formula; symmetry; theory; remark; highest-frequency Γ mode without LO–TO splitting [1/cm]
Pd2Ag2Zn; I4/mmm; HSE06; without LO-TO splitting; 208
Mg₃AuZn₂; P4/mmm; PBEsol; without LO-TO splitting; 267